DFT results

## trigonal AsCa2I2Rb in P-3m1, no. 164
r2SCAN+rVV10 results
net magnetic moment: 0.0 μB per atom

## rhombohedral KO12TaW3 in R-3, no. 148
DFT-HSE06 results
net magnetic moment: 0.0 μB per atom

## monoclinic BaC3Hf12N12 in C2/m, no. 12
DFT-r2SCAN results
net magnetic moment: 0.0 μB per atom

## Hf5Te2 in I4/mmm
r2SCAN+D4 results
net magnetic moment: 0.0 μB per atom

## tetragonal Pm5Si3 in I4/mcm, no. 140
DFT-r2SCAN results
remark: 4f moments left out; the magnetic order is undecided
net magnetic moment: 0.1 μB per atom

## orthorhombic Cu2O5Si2 in Aea2, no. 41
r2SCAN+U+rVV10 results
net magnetic moment: 0.0 μB per atom

## Cd12As7Te2 in C2/m
DFT-r2SCAN results
net magnetic moment: 0.0 μB per atom

## BaTa6Re4As4 in P4/mmm
r2SCAN+rVV10 results
net magnetic moment: 0.0 μB per atom

## orthorhombic BiInO3 in Pna2_1, no. 33
HSEsol results
net magnetic moment: 0.0 μB per atom

## tetragonal MoSiTa2 in P4_2/nbc, no. 133
DFT-r2SCAN results
net magnetic moment: 0.0 μB per atom

## monoclinic CuO7Se2 in C2/c, no. 15
r2SCAN+U+rVV10 results
net magnetic moment: 0.0 μB per atom

## rhombohedral PbS2Sr in R-3m, no. 166
r2SCAN+rVV10 results
net magnetic moment: 0.0 μB per atom

## monoclinic CsLi11S16Sb3Ta in P2_1, no. 4
r2SCAN+rVV10 results
net magnetic moment: 0.0 μB per atom

## CrW5O18 in P21
DFT-r2SCAN results
net magnetic moment: 0.0 μB per atom

## monoclinic AsInTeZn in Cc, no. 9
r2SCAN+rVV10 results
net magnetic moment: 0.0 μB per atom

## monoclinic Hg6O7Si2 in C2/m, no. 12
DFT-r2SCAN results
net magnetic moment: 0.0 μB per atom

## BeGe3N3F5 in P-31m
vdW-DF-cx results
net magnetic moment: 0.0 μB per atom

## Sc2GeO5 in P-1
DFT-r2SCAN results
net magnetic moment: 0.0 μB per atom

## monoclinic MoPaSe16Ti2Zr4 in C2/m, no. 12
r2SCAN+rVV10 results
remark: the magnetic order is undecided
net magnetic moment: 0.1 μB per atom

## orthorhombic TeZn in Pnnm, no. 58
r2SCAN+rVV10 results
net magnetic moment: 0.0 μB per atom

## monoclinic O9Pr4Sr3 in C2/m, no. 12
DFT-r2SCAN results
remark: 4f moments left out
net magnetic moment: 0.0 μB per atom

## Cs2GaAlTe4 in I-42m
r2SCAN+rVV10 results
net magnetic moment: 0.0 μB per atom

## tetragonal Ga4KNa3O8 in P-4, no. 81
DFT-HSE06 results
net magnetic moment: 0.0 μB per atom

## monoclinic Ca7Ga16PtS16Se16 in P2, no. 3
r2SCANh results
net magnetic moment: 0.0 μB per atom